NaBaCoH6 (F-43m), +3.38% shear deformation between [110] and [001]
functional: vdW-DF2
remark: doubtful
electron effective mass: 0.98 m₀

C2H6N4Se2 (P21/c), +1.5% biaxial strain in the (001) plane
functional: HSE06+D3(BJ)
electron effective mass: 2.57 m₀

SbAs3Te6 (P21/m), +3.6% (001) biaxial strain
functional: DFT-r2SCAN
electron effective mass: 0.16 m₀

Na2AgF3 (P-3m1)
functional: DFT (LDA)
electron effective mass: 0.69 m₀

Li2MgCdSb2 (P-4m2)
functional: DFT (LDA)
electron effective mass: 0.09 m₀

KRhSe2 (R-3m), uniaxially strained by -2% along [0001]
functional: mBJ
electron effective mass: 0.44 m₀

xenon (Fm-3m), 8 GPa
functional: r²SCAN+D3(BJ)
electron effective mass: 0.41 m₀

SbAlCl6 (C2/m)
functional: vdW-DF-C09
remark: doubtful
electron effective mass: 2.45 m₀

ilmenite CdSnO3 (R-3), +2.4% uniaxial strain along [1-100]
functional: r²SCAN+D3(BJ)-ATM
electron effective mass: 0.20 m₀

Pb3Be3S2Se4 (Cm)
functional: mBJ
electron effective mass: 1.34 m₀

Ca2ZrTiN4 (P4mm)
functional: DFT-r2SCAN
remark: doubtful
electron effective mass: 0.37 m₀

ordered Mg0.6Hg0.4Se (I-4m2), +0.75% (001) biaxial strain
functional: DFT (LDA)
electron effective mass: 0.09 m₀

silver dicyanamide (Pnma)
functional: LAK
remark: doubtful
electron effective mass: 0.71 m₀

InAl4NSb4 (I-4), 1 GPa
functional: DFT-PBEsol
electron effective mass: 0.08 m₀

C3H5NSe2 (P-1)
functional: r²SCAN+D4
remark: doubtful
electron effective mass: 2.92 m₀

coesite (silica), (100)-plane biaxial strain: +2%, cell clamped out of plane
functional: DFT-r2SCAN
electron effective mass: 0.47 m₀
experiment: SiO2 (amorphous): electron mass 0.5 m_e (film, tunnelling effective mass, thermally grown thin oxide, Fowler-Nordheim tunnelling)

ordered Ge0.75Si0.25C (P-6m2), uniaxially strained by +2% along [11-20]
functional: DFT (LDA)
electron effective mass: 0.34 m₀

yttrium disulfide (C2/m)
functional: TASK
electron effective mass: 0.45 m₀

Ba3PbW2O6F8 (P1)
functional: DFT-PBEsol
remark: doubtful
electron effective mass: 2.10 m₀

C5H13Cl3N2Zn (P21), 6 GPa
functional: rVV10
electron effective mass: 1.41 m₀

monoclinic ferrocene (C10H10Fe), 3 GPa
functional: rVV10
electron effective mass: 2.95 m₀

CH4N2Te (Pnma)
functional: rVV10
electron effective mass: 1.08 m₀

andalusite (Al2SiO5), +1.8% shear deformation between [100] and [001]
functional: DFT-r2SCAN
remark: doubtful: the differences between the cells may be largely numerical noise or rounding
electron effective mass: 0.46 m₀

CFN (P4/nmm)
functional: rVV10
electron effective mass: 0.73 m₀